Computed values

Task: estimate the r2SCAN+rVV10 result for 5L WSe2 (AbA/CaC/AbA/CaC/AbA stacking) (stacking sequence read from the bottom up, capital letters denote anions) (remark: not checked against measurements).
Answer: Eb per interface 21.87 meV Å⁻²

Q: What does DFT (LDA) give for a 5-layer stack of BN in Ab Bc Cb Ba Ac stacking (stacking sequence read from the bottom up, capital letters denote anions) (remark: not checked against measurements; the LDA lacks long-range dispersion)?
A: The Eb per interface is 10.22 meV Å⁻².

Q: What does DFT (LDA) give for multilayer MoSe2 (N = 4) with an AbA–CaC–AcA–CbC stacking arrangement (stacking sequence read from the bottom up, capital letters denote anions) (remark: not checked against measurements; the LDA lacks long-range dispersion)?
A: The Eb per interface is 13.11 meV Å⁻².